DFT results

According to PBE, hexagonal Hf₆V₃W₄P (hafnium vanadium tungsten phosphide) [P6₃/mmc, no. 194] has a ΔHf of -0.10 eV/atom. According to MACE-MPA-0 (machine-learned potential), orthorhombic AuCuCd₂Si₂ (gold copper cadmium silicide) [F222, no. 22] has a ΔHf of 0.18 eV/atom. At the PBE+U level, hexagonal Eu₂Ni₁₂As₄P₃ [P-6, no. 174] shows a ΔHf of -0.54 eV/atom. At the PET-OMat-S (machine-learned potential) level, orthorhombic Mo-Co-Ni compound Mo₂Co₃Ni₃ [Pmmm, no. 47] shows a ΔHf of 0.02 eV/atom. At the r2SCAN level, tetragonal Pb₂HfTiO₆ (lead hafnium titanium oxide) [P4mm, no. 99] (P4mm before relaxation) (remark: doubtful: it includes the strain energy of another functional's geometry) shows a ΔHf of -2.71 eV/atom. According to MS2, orthorhombic GaVO₄ (gallium vanadium oxide) [Cmmm, no. 65] (remark: doubtful: it includes the strain energy of another functional's geometry) has a ΔHf of -2.18 eV/atom. According to PBE, orthorhombic Ag₂InSb (silver indium antimonide) [Pmma, no. 51] has a ΔHf of 0.03 eV/atom. At the r2SCAN level, hexagonal Ta₃AlC₂ (tantalum aluminum carbide) [P6₃/mmc, no. 194] (remark: doubtful: it includes the strain energy of another functional's geometry) shows a ΔHf of -0.67 eV/atom.